Calculated properties

oxygen-vacancy–fluorine complex near the interface of an amorphous Hf0.5Zr0.5O2 film on amorphous SiO2 (z = 1.2 Å into amorphous Hf0.5Zr0.5O2, with z = 0 at interface 1) was studied in HISS (remark: one site in one model; shallow levels aren't counted), where its q for E_VBM ≤ EF ≤ E_CBM in a-Hf0.5Zr0.5O2 equals 1 e.